Calculations on (CH3)3CN adsorbed on Mo(111) (1.55 nm² cell) with rev-vdW-DF2 (remark: a forced packing, past saturation) yield a work function Φ at 5.8 nm⁻² of 3.37 eV and a mean Bader partial charge summed over each adsorbate, at 5.8 adsorbates per square nanometer of -0.82 e.